Crystal & Space group & Method & Mean interband ε2 from 800 to 2500 nm \\
\hline
CN$_3$S$_3$Sc$_8$ & R-3m & r2SCAN & 11 \\
LaNi$_2$Pt$_3$ & P6/mmm & r2SCAN & 52 \\
La2RhPd3Sb4 & P-4m2 & r2SCAN & 31 \\
Ag$_2$GePd$_6$ & P-62m & r2SCAN & 39 \\
UFe2Ge2 & I4/mmm & r2SCAN & 31 \\
Ir$_3$Ru$_2$Zn & P4/mmm & r2SCAN & 81 \\
La2Cu3ZnAl4 & P-4m2 & r2SCAN & 31 \\
LaMnMoSi$_2$ & I-4m2 & r2SCAN & 30 \\
RuTi$_2$Zn & P4/mmm & r2SCAN & 31 \\
chromium disulfide (CrS$_2$) & P-3m1 & r2SCAN+rVV10 & 14 \\
Pt$_2$Sb$_2$Sr & C2/m & r2SCAN & 17 \\
LuIrGe & Pnma & r2SCAN & 22 \\
Al$_3$AuCa$_2$Ga$_4$ & P-4m2 & r2SCAN & 28 \\
AgK$_3$ & Fm-3m & r2SCAN & 22 \\
SrCu4Sb2 & R-3m & r2SCAN & 8.8 \\
MgZrGe & Pnma & r2SCAN & 29 \\
GaLaNPd & P4/nmm & r2SCAN & 10 \\
CoNiP & Pnma & r2SCAN & 33 \\
LaRhSi2 & P21/m & r2SCAN & 27 \\
AsCoNi & Pnma & r2SCAN & 38 \\
YMg2Ag4Zn & R-3m & r2SCAN & 38 \\
Zr2As & Pnma & r2SCAN & 36 \\
GeIn$_3$Pt$_{12}$ & P4/mmm & r2SCAN & 30 \\
Nb2NiSi2 & Immm & r2SCAN & 40 \\
Ag$_3$Mg$_2$Pd$_4$ & C2/m & r2SCAN & 25 \\
GaLaRu & C2/m & r2SCAN & 33 \\
Cr2NiRh & P4/mmm & r2SCAN & 48 \\
BaPtAg & P-6m2 & r2SCAN & 7.3 \\
AuCoPa & Cmcm & r2SCAN & 34 \\
Ag$_4$Pd$_3$Sc$_2$ & C2/m & r2SCAN & 26 \\
Au$_4$HfSc & P4/mmm & r2SCAN & 15 \\
SiSrZn & C2/m & r2SCAN & 14 \\